| Crystal | Space group | Case | Method | Result |
|---|---|---|---|---|
| BaCrO4 | I41/a | - | r2SCAN | electron polaron level below the CBM 2.00 eV; energy gain on self-trapping of an excess electron 0.89 eV |
| Ca11Al14O32 | C2 | - | G0W0 with the Bethe-Salpeter equation (from r²SCAN) | calculated optical band gap (G0W0-BSE) 5.19 eV; G0W0-BSE energy of the first direct exciton 5.20 eV; calculated electron–hole binding energy counted in the optical gap E_opt 0.95 eV |
| Cs2LiSbCl6 | Fm-3m | gap: HSE06 | the Bethe-Salpeter equation (on r²SCAN's bands) | S_1 exciton binding energy (BSE) 0.868 eV; splitting between the lowest singlet and the lowest bright exciton 0.000 meV; energy of the first non-dark singlet exciton relative to the lowest singlet 0.000 meV; first bright exciton's total oscillator strength 3.22 per nm³; lowest bright exciton oscillator strength for optimally polarised light 3.2 per nm³; singlet–triplet energy gap ΔE_ST 977.4 meV |
| ScSbS3 | Pnma | neutral S vacancy defect, in the sulfur-rich limit | r²SCAN+rVV10 | E_f 2.11 eV |
| CdSb4Se7 | P-3m1 | - | r²SCAN+D4 | volume per atom 26.6 Å3/atom |
| G-phase Hf6Ni16Si7 | - | - | r2SCAN | ΔE_f -0.79 eV/atom |
| NaGeSbO5 | C2/c | - | HSE06 | calculated electronic band gap 4.18 eV |
| MgZr3C2 | P63/mmc | (0001) surface | RPBE | E_ad of H using RPBE -1.199 eV |